{"compound": "4H-SiC", "space_group": "P63mc", "system": "Mg on Si's site next to P on C's site, 4H polytype, charge 0, Cs but nearly C3v symmetry", "method": "PBEsol at r2SCAN's lattice", "interatomic distance d_Mg–C from the defect Mg, averaged over 2 adjacent C atoms [Å]": 2.045}